Simulation summary

According to DFT (PBEsol), HfO4Sn (P21/c) has a density of 8.123 g/cm³, a mean distance to the nearest neighbour of 2.065 Å, a lattice constant a of 5.780 Å, a lattice constant b of 4.790 Å, a lattice constant c of 5.762 Å and a β of the conventional cell of 112.2 °. According to DFT (PBEsol), TaW (Cmmm) (remark: without LO-TO splitting) has a highest zone-center phonon frequency of 199 cm-1.